Computed values

[HSE06] Th3PuN6 in P-1: calculated minimum direct band gap = 1.96 eV
[r²SCAN+U+rVV10] Rb2LiVI6 in C2/m: formation energy from the elements = -1.2 eV/atom
[r²SCAN+rVV10] K2NaI3 in Immm: n-type DOS effective mass = 0.32 m0, effective density of states in the conduction band at 300 K = 4.6e+18 cm^-3, ΔE to next CB = 1.54 eV, mh = 2.1 m0, hole density-of-states effective mass = 2.6 m0, effective density of states for holes at T = 300 K = 1e+20 cm^-3
[r2SCAN] Cu3In3Ta2S8 in C2: n-type DOS effective mass = 3.2 m0, effective density of states in the conduction band at 300 K = 1.5e+20 cm^-3, ΔE to next CB = 0.03 eV, mh = 2.5 m0, hole density-of-states effective mass = 3.9 m0, effective density of states for holes at T = 300 K = 2e+20 cm^-3
[r2SCAN] Ta2Be17 in R-3m: C_abs/V of a small sphere in water (400–700 nm) = 15 μm²/μm³, C_abs/V of a small sphere in water (700–1350 nm) = 5.6 μm²/μm³
[r²SCAN+U+rVV10] KYCrCl6 in C2/c: first-neighbor distance r(Cr–Cl) = 2.41 Å, first-neighbor distance r(Y–Cl) = 2.58 Å, first-neighbor distance r(K–Cl) = 3.06 Å
[r²SCAN+rVV10] La5PTe4 in I4/mmm: spectral position of the reflectivity minimum = 670 nm, reflectivity at the bottom of the spectral dip = 13 %
[r²SCAN+U] Cd2Mn2O7 in P-1: maximum integrated spin magnetization within an atomic sphere = 1.67 μB